First-principles data

We ran PBE on monoclinic CdZnSeTe [Pm] (+2% biaxial strain in the (001) plane) and found that its lattice constant a is 7.274 Å, its lattice constant b is 4.446 Å, its lattice constant c is 7.478 Å, its density is 5.279 g/cm³, its mean distance to the nearest neighbour is 2.615 Å and its shortest distance from Se to its first shell of neighbours is 2.492 Å.
We ran r2SCAN on Be2ZnF6 [C222] (+2.4% biaxial strain in the (001) plane) and found that its lattice constant a is 5.120 Å, its lattice constant b is 9.585 Å, its lattice constant c is 5.508 Å, its density is 2.425 g/cm³, its mean distance to the nearest neighbour is 1.587 Å and its shortest distance from Be to its first shell of neighbours is 1.545 Å.